First-principles data

copper dialuminide in I4/mcm, O-S interstitial pair, θ phase structure, 96-site supercell, 4.47 Å apart, sharing no host neighbours, O beside 4 Al, S beside 4 Al
functional: PBEsol on rescaled r2SCAN geometries
remark: not checked against measurements; the lone S has another site of nearly the same energy
pair binding energy (positive when binding is favorable): -0.110 eV

molybdenum in Im-3m, Ru_Mo + O_i defect complex, 108-site supercell, 2.95 Å apart, sharing 2 host neighbours, O beside 4 Mo
functional: r2SCAN meta-GGA
remark: not checked against measurements; the interaction reaches far, so further shells and periodic images may matter
pair binding energy (positive when binding is favorable): 0.178 eV

one Pb atom on suspended monolayer 1H-MoS2 where the two S atoms of one column are both exchanged for O
functional: r2SCAN+rVV10
remark: this method missed its lab check
binding energy at the most stable site, relative to the free atom (positive = bound): 1.32 eV
saddle-point energy for permeation relative to the free atom: 5.59 eV
energy at the most stable site relative to bulk Pb: 1.78 eV
transition-state energy of through-layer migration, bulk lead as reference: 8.69 eV
most favorable site energy, adatom on the perfect sheet as reference: -0.21 eV
transition-state energy for passing through the sheet, relative to an adatom on the pristine sheet: 6.70 eV

nickel monoaluminide in Pm-3m, defect pair of copper and off-center oxygen, each replacing one nickel atom,, CsCl type structure, 108-site supercell, 4.39 Å apart, on lattice sites 4.96 Å apart, sharing 1 host neighbour, O beside 4 Al and 1 Ni
functional: RPBE on rescaled r2SCAN geometries
remark: not checked against measurements; may include binding to the vacancy beside O
pair binding energy (positive when binding is favorable): 0.010 eV

copper in Fm-3m, substitutional Mo-Ti pair (both on Cu sites), 108-site supercell
functional: PBEsol on rescaled r2SCAN geometries
remark: the same calculation in r2SCAN missed its lab check on indium's pairs in Cu and Ag; the interaction reaches far, so further shells and periodic images may matter
E_bind for the most energetically favourable geometry found (positive if bound): 0.442 eV

rhodium metal in Fm-3m, Ti_Rh + O_i defect complex, 108-site supercell, 3.19 Å apart, sharing 2 host neighbours, O beside 4 Rh
functional: PBEsol on rescaled r2SCAN geometries
remark: not checked against measurements; the interaction reaches far, so further shells and periodic images may matter
pair binding energy (positive when binding is favorable): -0.025 eV

hexagonal Ru in P6₃/mmc, #194, defect pair of interstitial nitrogen and off-center fluorine substituting for ruthenium, supercell: 96 sites, separation: 3.54 Å, shared host neighbors: none, Ru neighbors: 3 for F, 6 for N
functional: r2SCAN meta-GGA
remark: not checked against measurements; may include binding to the vacancy beside F; the interaction reaches far, so further shells and periodic images may matter
pair binding energy (positive when binding is favorable): 0.390 eV

one C atom on free-standing graphene with a divacancy whose 4 rim atoms are replaced by N and O in turn
functional: HSE06-D3(BJ) on r2SCAN+rVV10 geometries
remark: barely checked against measurements; a lower state that displaces an atom of the sheet isn't counted
binding energy at the most stable site (relative to the free atom, positive if bound): 3.11 eV
energy of the most stable site referenced to the pristine-sheet adatom: -2.14 eV

single Sc atom on freestanding h-BN monolayer with a 21.8° tilt grain boundary of pentagon-heptagon (5-7) pairs containing N-N bonds
functional: HSE06+rVV10 on r2SCAN+rVV10 geometries
remark: the same calculation in r2SCAN+rVV10 missed its lab check
binding energy at the most stable site, relative to the free atom (positive = bound): 3.13 eV
most favorable site energy, adatom on the perfect sheet as reference: -2.84 eV

ruthenium aluminide in Pm-3m, substitutional Mn-Mn pair on Al sites, CsCl type structure, 108-site supercell, 4.23 Å apart, on lattice sites 4.22 Å apart, sharing 2 host neighbours, antiparallel moments
functional: r2SCAN meta-GGA
remark: not checked against measurements; the lone Mn would take another site where the host is poor in Ru
pair binding energy (positive when binding is favorable): -0.004 eV

aluminum in Fm-3m, N-S pair, with N interstitial and S substituting off-center for Al,, 108-site supercell, 4.54 Å apart, sharing no host neighbours, N beside 4 Al, S beside 3 Al
functional: PBEsol on rescaled r2SCAN geometries
remark: not checked against measurements; may include binding to the vacancy beside S; may not be converged with the k-mesh
pair binding energy (positive when binding is favorable): 0.077 eV

one S atom on unsupported pristine monolayer WSe2 in the 1H phase
functional: HSE06-D3(BJ) on r2SCAN+rVV10 geometries
remark: barely checked against measurements; a lower state that displaces an atom of the sheet isn't counted
binding energy at the most stable site (relative to the free atom, positive if bound): 1.73 eV

one Si atom on free-standing monolayer 1H-MoS2 with two S vacancies, one in each face and as close as they can be
functional: RPBE-D3(0) on r2SCAN+rVV10 geometries
remark: barely checked against measurements
binding energy at the most stable site (relative to the free atom, positive if bound): 3.90 eV